Computed values

r2SCAN+rVV10 run on wz-AlN:Be,Si with 16.7% Be and 16.7% Si as percentages of all cation sites, stress-free, one quasi-random Al32Be8Si8N48 cell finished: effective coordination number (ECN) of N = 3.8, average bond length of N = 1.837 Å
r2SCAN+rVV10 run on zb-GaN:Zn,Nb with Zn on 16.7% and Nb on 8.33% of cation sites, stress-free, one quasi-random Ga36Zn8Nb4N48 cell finished: effective coordination number (ECN) of N = 3.9, average bond length of N = 1.957 Å
r2SCAN+rVV10 run on (Zn, Ti)-codoped AlN in the rocksalt structure (4.17% and 4.17% of cation sites, respectively), stress-free, one quasi-random Al44Zn2Ti2N48 cell finished: effective coordination number (ECN) of N = 5.9, average bond length of N = 2.027 Å
r2SCAN+rVV10 run on wz-AlN:Li,P with 12.5% Li and 12.5% P as percentages of all cation sites, stress-free, one quasi-random Al36Li6P6N48 cell finished: effective coordination number (ECN) of N = 3.4, average bond length of N = 1.828 Å